Si2H6 adsorbed on Ru/Si-terminated CsCl-type RuSi(110) precovered with 6.2 CO per nm², A = 0.97 nm²; rev-vdW-DF2 (remark: this method missed its lab check on clean surfaces; an adsorbate has partly split; an adsorbed state may be short-lived; it may split as it lands); surface binding energy of the adsorbate, Eb (negative if bound) -0.70 eV; E_ads − E_ads(clean surface), positive if weaker 2.14 eV
pristine GaAs(110), N atom (bonded to 2 C and Ti, and to Ga of the surface; one of 2 alike) of intact adsorbed Ti(NMe2)4, adsorption density 0.74 nm⁻²; HSE06 ΔSCF on r2SCAN+rVV10 geometries (remark: not checked against measurements); shift in nitrogen 1s binding energy from that of nitrogen bonded to 2 C and Ti in gaseous tetrakis(dimethylamino)titanium 0.78 eV
amorphous multicomponent oxide with In, Ga and Zn cations in a mole ratio of 1:3:6, O atom (bonded to 2 Ga and 1 Zn; 2.68 Å from the defect) at an O vacancy holding one H (charge +1; as H on metal; the missing O was bonded to 1 Ga and 3 Zn; nearest metals Zn at 1.6 Å, Ga at 2.3 Å, Zn at 2.5 Å, Ga at 3.0 Å and Zn at 3.2 Å); LAK on r2SCAN geometries (remark: such values missed their lab check; a learned potential made the glass); ¹⁷O quadrupole coupling C_Q (eQV_zz/h) 3.45 MHz
M-phase (P21/c) Hf0.5Zr0.5O2 (111) film with 6 layers of metal ions and vacuum on both sides, Hf and Zr in alternate planes, bare, doped with 2 N for O and 1 O vacancy per 49 Å² cell, dopants in the second cation layer; one-shot HSE06 on r2SCAN+rVV10 orbitals and geometries (remark: the same calculation in r2SCAN+rVV10 missed its lab check; includes a lasting rearrangement of the host); segregation energy relative to the middle of the film (negative if favorable) -0.373 eV per N